DFT results

Task: estimate the PBEsol result for a perovskite BaZrO3 supercell of 8 formula units with 1 Ba removed and 2 H added interstitially (most favourable arrangement found, vanishing stress tensor, Pmm2, pseudocubic setting with a ≤ b ≤ c) (remark: the same calculation in r2SCAN+rVV10 missed its lab check).
Answer: a-axis soft-mode frequency 171 1/cm, soft-mode wavenumber along b 123 1/cm, soft-mode frequency (E ∥ c) 95 1/cm, a-axis soft-mode contribution normalized to the a-axis ionic dielectric constant 0.17, proportion of the ionic dielectric response along b arising from the soft phonon 0.13 and fractional soft-mode contribution to ε_ion along c 0.25

Q: What does r2SCAN+rVV10 give for a periodic (111) heterostructure of alternating CaTiO3 and CaHfO3 perovskite layers ((2,2) stacking, σ = 0, Pc, pseudocubic setting, a ≤ b ≤ c) (remark: this method missed its lab check)?
A: The a-axis soft-mode frequency is 96 1/cm, the soft-mode wavenumber along b is 121 1/cm, the soft-mode frequency (E ∥ c) is 121 1/cm, the a-axis soft-mode contribution normalized to the a-axis ionic dielectric constant is 0.13, the proportion of the ionic dielectric response along b arising from the soft phonon is 0.21 and the fractional soft-mode contribution to ε_ion along c is 0.21.

Task: estimate the r2SCAN+rVV10 result for the Ruddlesden-Popper form of Sr4Zr3O10 ((001) epilayer, biaxial strain -2%, SG P21/c, ideal R-P axes, a ≤ b) (remark: this method missed its lab check; the Ruddlesden-Popper cell can't hold tilts that may lower it; r2SCAN+rVV10 missed a lab check of how strain shifts anatase's soft mode).
Answer: a-axis soft-mode frequency 96 1/cm, soft-mode wavenumber along b 96 1/cm, soft-mode frequency (E ∥ c) 178 1/cm, a-axis soft-mode contribution normalized to the a-axis ionic dielectric constant 0.11, proportion of the ionic dielectric response along b arising from the soft phonon 0.11 and fractional soft-mode contribution to ε_ion along c 0.14

Task: estimate the r2SCAN+rVV10 result for (Sr, Ta) co-doped rutile TiO2 with 1 Sr and 2 Ta on Ti sites in 16 formula units (space group P1, lowest-energy configuration sampled, fully relaxed at zero pressure, a ≤ b in the parent rutile frame) (remark: this method missed its lab check; the rutile cell can't hold a distortion that may lower it; the cell is polar, so this may be a frozen ferroelectric's response; undoped rutile TiO2 comes out much too soft).
Answer: a-axis soft-mode frequency 145 1/cm, soft-mode wavenumber along b 66 1/cm, soft-mode frequency (E ∥ c) 78 1/cm, a-axis soft-mode contribution normalized to the a-axis ionic dielectric constant 0.14, proportion of the ionic dielectric response along b arising from the soft phonon 0.12 and fractional soft-mode contribution to ε_ion along c 0.40

Q: What does r2SCAN+rVV10 give for perovskite SrZrO3 with 1 Al for Zr and 1 F for O in 8 formula units (lowest arrangement found, stress-free, space group P1, pseudocubic axes a ≤ b ≤ c) (remark: this method missed its lab check; the cell is polar, so this may be a frozen ferroelectric's response)?
A: The a-axis soft-mode frequency is 90 1/cm, the soft-mode wavenumber along b is 217 1/cm, the soft-mode frequency (E ∥ c) is 208 1/cm, the a-axis soft-mode contribution normalized to the a-axis ionic dielectric constant is 0.08, the proportion of the ionic dielectric response along b arising from the soft phonon is 0.10 and the fractional soft-mode contribution to ε_ion along c is 0.09.